Calculated properties

formula & space group & case & theory & remark & result & observed \\
\hline
CrF$_3$ & P2$_1$/c & - & r²SCAN+U & - & bulk modulus 41 GPa & CrF3 (R-3c): bulk modulus 29.2 GPa \\
CoAgCaF$_6$ & P2$_1$2$_1$2$_1$ & - & r²SCAN+U & - & ρ$_{calc}$ 4.37 g/cm³; decomposition energy ΔE$_d$ (compound minus competing phases) 32 meV per atom & - \\
GdLa$_2$O$_4$ & P$\bar{3}$m1 & - & r2SCAN & - & ρ$_{calc}$ 6.77 g/cm³; decomposition energy ΔE$_d$ (compound minus competing phases) 33 meV per atom; energy of cohesion 6.81 eV per atom & - \\
Y$_2$Ge$_2$N$_4$Se & P$\bar{3}$ & - & r²SCAN+rVV10 & - & formation energy from the elements -1.15 eV per atom & - \\
Lu$_2$TeO$_6$ & C2/c & spin-restricted & r2SCAN & - & cell volume per atom 12.4 Å³/atom & - \\
RhBa$_3$Se$_5$ & P6$_3$/mcm & - & r2SCAN & the magnetic order is undecided & net magnetization 0.10 μ_B/atom & - \\
InCuBiSe$_4$ & R$\bar{3}$m & - & r²SCAN+rVV10 & - & formation energy from the elements -0.46 eV per atom & - \\
Sn$_4$Pb$_2$CaBa$_2$ & C2/m & - & r²SCAN+rVV10 & - & ρ$_{calc}$ 6.48 g/cm³; decomposition energy ΔE$_d$ (compound minus competing phases) 54 meV per atom; energy of cohesion 3.57 eV per atom; N(E$_F$) 0.09 per eV per atom & - \\
(102) GaHgMn$_2$ surface & P4/mmm & - & r2SCAN & - & E$_{surf}$ 0.88 J m⁻² & - \\
Al$_2$MgSb$_2$Se$_4$ & P$\bar{3}$m1 & - & HSE06 & - & theoretical direct gap E$_g$^dir 0.94 eV & - \\
SnAl$_2$O$_5$ & Cmcm & - & r²SCAN+rVV10 & - & net magnetization 0.00 μ_B/atom & - \\
Al$_5$Au$_2$Mg$_3$ & C2/m & - & r2SCAN & - & cell volume per atom 18.1 Å³/atom & - \\